DFT results

Formula  Symmetry  Functional  Optical reflectivity R at 450 nm [%]  Optical reflectivity R at 550 nm [%]  Optical reflectivity R at 633 nm [%]  Optical reflectivity R at 650 nm [%]
LaMgCu  P-62m  r²SCAN  55  63  64  66
Co5Si3  P6_3/mcm  r²SCAN  43  47  50  50
Sc3Pd2Si3  Cmcm  r²SCAN  43  49  49  49
Sr2MgPt3Ga4  P-4m2  r²SCAN  55  62  67  67
SrIr2Zn3  P6/mmm  r²SCAN  45  55  64  66
CaIrZn  C2/m  r²SCAN  51  52  50  50
Sc4C2BiAs  P-6m2  r²SCAN  46  50  45  45
Ba2CaRuO6  Fm-3m  r²SCAN  29  23  26  25
Zr5Al4  P63/mcm  r²SCAN  46  51  54  55
YRu2RhB  P4/mmm  r²SCAN  54  43  42  43
Rh5Sb  Cmmm  r²SCAN  64  66  69  70
Hf3C2  R-3m  r²SCAN  43  42  42  42
Pd2RhSb  P4/mmm  r²SCAN  64  61  61  61
Ca2Cu  Pnma  r²SCAN  53  72  74  74
La3Zn2In  Cmmm  r²SCAN  60  61  59  59
Y6PdSe2S3  C2/m  r²SCAN  23  43  57  59
NpC (neptunium monocarbide)  R-3m  r²SCAN  34  46  46  45
Co2Pd2AsP  P4mm  r²SCAN  42  49  49  50
Mg2Rh2Ge  Immm  r²SCAN  46  46  51  52
SrBiAuSe3  P2_1/m  r2SCAN+rVV10  40  36  34  33
Sr3Ga4Al7  C2/m  r²SCAN  65  63  61  61
NbCrB4  Immm  r²SCAN  50  55  61  62
Sc4Ru3Au  P4/mmm  r²SCAN  38  44  54  55
Zr6ZnGa  Pm-3  r²SCAN  64  62  64  64